First-principles data

## zinc-blende GaAs (F-43m), Ga on As's site, net spin 1 μB at charge -1 and 0 μB at charge -2
HISS results
remark: such values missed their lab check
emission linewidth at 0 K for electron capture by the -1 charge state: 0.20 eV
emission FWHM at 0 K for hole capture in charge state -2: 0.15 eV

## 3C-SiC (F-43m), silicon-site magnesium (MgSi), net spin 1 μB at charge -1 and 0 μB at charge -2
DD-r2SCAN results
remark: such values missed their lab check
emission linewidth at 0 K for electron capture by the -1 charge state: 0.45 eV
emission FWHM at 0 K for hole capture in charge state -2: 0.38 eV

## diamond cubic Si, oxygen–platinum complex (O_{i}–Pt_{Si}), net spin 1 μB at charge +1 and 0 μB at charge 0
r2SCAN results
remark: one charge would lose its carrier to a band; such values missed their lab check
emission linewidth at 0 K for electron capture by the +1 charge state: 0.10 eV

## bixbyite Y2O3, oxygen-site nitrogen (NO), net spin 1 μB at charge +4 and 2 μB at charge +3, in a metastable form at charge +3
HSE06 results
remark: it has rearranged away from the named sites; one charge is never the lowest (negative U); a lower electronic state was found; the host also self-traps holes; such values missed their lab check
emission FWHM at 0 K for hole capture in charge state +3: 0.49 eV

## wurtzite AlN (P63mc), aluminum-site tungsten (WAl), net spin 1 μB at charge +2 and 2 μB at charge +1
DD-r2SCAN results
remark: such values missed their lab check
emission linewidth at 0 K for electron capture by the +2 charge state: 0.55 eV
emission FWHM at 0 K for hole capture in charge state +1: 0.53 eV

## wurtzite GaN, lithium–aluminum complex (LiGa–AlGa), net spin 1 μB at charge -1 and 0 μB at charge -2
DD-r2SCAN results
remark: such values missed their lab check
emission linewidth at 0 K for electron capture by the -1 charge state: 0.48 eV
emission FWHM at 0 K for hole capture in charge state -2: 0.36 eV

## zinc blende GaP, gallium-site niobium (NbGa), net spin 1 μB at charge +1 and 2 μB at charge 0
DD-r2SCAN results
remark: such values missed their lab check
emission linewidth at 0 K for electron capture by the +1 charge state: 0.14 eV
emission FWHM at 0 K for hole capture in charge state 0: 0.14 eV

## monoclinic HfO2, vacancy–strontium complex (VO–SrHf), on the O site with 3 Hf neighbours at a mean 2.08 Å, net spin 0 μB at charge +2 and 1 μB at charge +1, in a metastable form at charge +1
HSE06 results
remark: one charge is never the lowest (negative U); the host also self-traps holes; such values missed their lab check
emission FWHM at 0 K for hole capture in charge state +1: 0.52 eV